First-principles data

[PBE] Mg₈Ni₃In (P3̄c1): calculated k-mesh bandgap (can be wider than the actual bandgap, values under 0.1 eV given as 0) = 0.00 eV
[PBE+U] MgMnBO₄ (Ccc2): calculated k-mesh bandgap (can be wider than the actual bandgap, values under 0.1 eV given as 0) = 2.36 eV
[r2SCAN] Rb₂K₂V₂O₅ (P2₁/c): calculated k-mesh bandgap (can be wider than the actual bandgap, values under 0.1 eV given as 0) = 0.76 eV
[r2SCAN] Zn2V2Nb2O9 (P-3c1): calculated k-mesh bandgap (can be wider than the actual bandgap, values under 0.1 eV given as 0) = 0.65 eV